Simulation summary

compound & space group & case & theory & remark & result \\
\hline
Fe$_{5}$As & Cmmm & - & PBEsol & - & density of states within about 0.2 eV of the Fermi energy 0.855 states/eV per atom; spin polarisation in the vicinity of the Fermi level 12.13 %; G$_{Hill}$ 81.87 GPa; modulus of elasticity (Hill average) 214.9 GPa; largest on-site spin moment 2.341 μ_B; Poisson's ratio ν$_{H}$ in the Hill approximation 0.312 \\
Ta3WC3 & R3m & (11-20) surface, 7.7 Å film & HSE06 & - & density of states within about 0.2 eV of the Fermi energy 0.345 states/eV per atom \\
VNi & P4/nmm & (100) slab, d$_{slab}$ = 8.8 Å & WC & - & density of states within about 0.2 eV of the Fermi energy 1.289 states/eV per atom \\
RuCuGa$_{2}$ & P4/mmm & (110) slab, d$_{slab}$ = 8.8 Å & HSE06 & - & density of states within about 0.2 eV of the Fermi energy 0.267 states/eV per atom \\
MgZrNi$_{2}$ & Amm2 & (010) slab, d$_{slab}$ = 8.4 Å & PBEsol & - & density of states within about 0.2 eV of the Fermi energy 0.808 states/eV per atom \\
Cu2Al5 & - & (101) film, about 8 Å thick, with Ni for the outermost Cu & AM05 & - & density of states within about 0.2 eV of the Fermi energy 0.391 states/eV per atom \\
tetragonal MoO$_{2}$ & - & (110) slab, d$_{slab}$ = 13.1 Å & HSE06 & - & density of states within about 0.2 eV of the Fermi energy 0.108 states/eV per atom; spin polarisation in the vicinity of the Fermi level 100 %; largest on-site spin moment 1.489 μ_B \\
FePt$_{2}$ & I4$_{1}$/amd & (001) slab, d$_{slab}$ = 11.5 Å & HSE06 & doubtful: the cells may be in different spin or electronic states, so their differences needn't come from the stated change & density of states within about 0.2 eV of the Fermi energy 0.394 states/eV per atom; spin polarisation in the vicinity of the Fermi level -18.47 %; largest on-site spin moment 3.789 μ_B \\
V$_{4}$SiSe$_{8}$ & F-43m & (001) slab, d$_{slab}$ = 10.0 Å & PBEsol & - & density of states within about 0.2 eV of the Fermi energy 0.402 states/eV per atom; spin polarisation in the vicinity of the Fermi level -1.11 %; largest on-site spin moment 0.954 μ_B \\
La$_{2}$CuSi$_{2}$ & C2/m & (010) slab, d$_{slab}$ = 4.2 Å & HISS & doubtful & density of states within about 0.2 eV of the Fermi energy 0.580 states/eV per atom \\
CrSnO$_{4}$ & I-4m2 & - & PBEsol & - & density of states within about 0.2 eV of the Fermi energy 0.237 states/eV per atom; spin polarisation in the vicinity of the Fermi level 99.95 %; G$_{Hill}$ 44.71 GPa; modulus of elasticity (Hill average) 124.2 GPa; single-crystal elastic constant C11 296.5 GPa; single-crystal elastic constant C12 147.1 GPa \\
HfNb2Si2 & P4/mbm & (100) surface, 3.4 Å film & MS0 & - & density of states within about 0.2 eV of the Fermi energy 1.479 states/eV per atom \\
Sc$_{3}$Zr$_{2}$N$_{4}$ & R-3m & (10-11) slab, d$_{slab}$ = 5.5 Å & HISS & - & density of states within about 0.2 eV of the Fermi energy 0.224 states/eV per atom \\
Ta$_{2}$Ni$_{3}$Zn & P6$_{3}$/mmc & (10-10) slab, d$_{slab}$ = 8.4 Å & r2SCAN & - & density of states within about 0.2 eV of the Fermi energy 1.049 states/eV per atom \\
Ta$_{5}$Co & C2/m & (100) slab, d$_{slab}$ = 14.4 Å & N12 & - & density of states within about 0.2 eV of the Fermi energy 1.105 states/eV per atom \\
Hf2CrN3 & Immm & (010) surface, 8.9 Å film & PBEsol & - & density of states within about 0.2 eV of the Fermi energy 0.265 states/eV per atom; spin polarisation in the vicinity of the Fermi level -62.23 %; largest on-site spin moment 2.756 μ_B \\
TiTaGe & I4/mmm & - & LDA & - & density of states within about 0.2 eV of the Fermi energy 0.607 states/eV per atom \\
Ba$_{2}$PtCu & R3m & - & HSE06 & - & density of states within about 0.2 eV of the Fermi energy 0.710 states/eV per atom \\
Y$_{2}$CuTe & - & slab cut parallel to the (010) plane, ~11 Å thick, indexed on the ordered crystal's axes, outermost Te replaced by Se & vdW-DF & - & density of states within about 0.2 eV of the Fermi energy 0.874 states/eV per atom \\
ScHfCuGa & F-43m & (110) slab, d$_{slab}$ = 9.2 Å & HSE06 & - & density of states within about 0.2 eV of the Fermi energy 0.355 states/eV per atom; spin polarisation in the vicinity of the Fermi level 8.62 %; largest on-site spin moment 0.379 μ_B \\
MoRh & P4/mmm & - & r2SCAN & - & density of states within about 0.2 eV of the Fermi energy 0.497 states/eV per atom; average v$_{F}$ 7.470 10⁵ m/s \\
WRh$_{5}$ & Amm2 & - & r2SCAN & - & density of states within about 0.2 eV of the Fermi energy 0.968 states/eV per atom \\
Ti$_{2}$CrCN$_{2}$ & Immm & - & r2SCAN & - & density of states within about 0.2 eV of the Fermi energy 0.216 states/eV per atom; spin polarisation in the vicinity of the Fermi level -35.12 %; largest on-site spin moment 2.312 μ_B \\
Ir$_{4}$Al & I4/m & (110) slab, d$_{slab}$ = 8.5 Å & LDA & - & density of states within about 0.2 eV of the Fermi energy 0.748 states/eV per atom \\